{"compound": "Cu2PuBr8", "space_group": "C2/m", "method": "r2SCAN+rVV10", "absolute local spin moment on Pu including SOC [Bohr magnetons]": 3.96, "total spin magnetization with SOC [μB per formula unit]": 3.87}
{"compound": "LiUBr4 (lithium uranium bromide)", "space_group": "C2/m", "method": "r2SCAN+rVV10", "absolute local spin moment on U including SOC [Bohr magnetons]": 2.62}
{"compound": "double perovskite MgO6ReSr2", "method": "r2SCAN", "absolute local spin moment on Re including SOC [Bohr magnetons]": 0.44, "total spin magnetization with SOC [μB per formula unit]": 0.96}
{"compound": "full-Heusler Co2MnSn", "method": "r2SCAN", "absolute local spin moment on Co including SOC [Bohr magnetons]": 1.06, "absolute local spin moment on Mn including SOC [Bohr magnetons]": 3.40, "total spin magnetization with SOC [μB per formula unit]": 5.18}
{"compound": "Heusler Ni2MnSb", "space_group": "Fm-3m", "method": "r2SCAN", "absolute local spin moment on Ni including SOC [Bohr magnetons]": 0.19, "absolute local spin moment on Mn including SOC [Bohr magnetons]": 3.86, "total spin magnetization with SOC [μB per formula unit]": 4.30}
{"compound": "As2Cs2O6Pu", "space_group": "C2/m", "method": "r2SCAN+rVV10", "absolute local spin moment on Pu including SOC [Bohr magnetons]": 3.41}
{"compound": "CrISe", "space_group": "Cmcm", "method": "r2SCAN+rVV10", "absolute local spin moment on Cr including SOC [Bohr magnetons]": 2.93, "absolute local spin moment on Se including SOC [Bohr magnetons]": 0.15, "total spin magnetization with SOC [μB per formula unit]": 3.00}
{"compound": "BaF6Sb", "space_group": "C2/m", "method": "r2SCAN", "absolute local spin moment on Sb including SOC [Bohr magnetons]": 0.17}
{"compound": "Sr6FeIr2O12 (strontium iron iridium oxide)", "space_group": "C2/m", "method": "r2SCAN", "absolute local spin moment on Fe including SOC [Bohr magnetons]": 3.80, "absolute local spin moment on Ir including SOC [Bohr magnetons]": 0.62, "total spin magnetization with SOC [μB per formula unit]": 7.55}
{"compound": "Bi12MnO20 (bismuth manganese oxide)", "space_group": "C2", "method": "r2SCAN+U", "absolute local spin moment on Mn including SOC [Bohr magnetons]": 2.37, "total spin magnetization with SOC [μB per formula unit]": 2.99}
{"compound": "Cl8H2RbRe", "space_group": "P-1", "method": "r2SCAN+rVV10", "absolute local spin moment on Re including SOC [Bohr magnetons]": 1.17, "total spin magnetization with SOC [μB per formula unit]": 1.94}
{"compound": "MnSn2F6 (manganese tin fluoride)", "space_group": "P-3m1", "method": "r2SCAN+U+rVV10", "absolute local spin moment on Mn including SOC [Bohr magnetons]": 4.28, "total spin magnetization with SOC [μB per formula unit]": 5.00}